Simulation summary

Calculations on Cd4Zn2STe5 [No. 156] with PBEsol+SOC (remark: doubtful: it includes the strain energy of another functional's geometry) yield an E_form of -0.36 eV atom⁻¹.
With MACE-MPA-0 (machine-learned potential), we obtain for Rb2LuScS4 [No. 10] a lowest Γ-point phonon frequency excluding acoustic modes (imaginary reported as negative) of 60.79 cm⁻¹.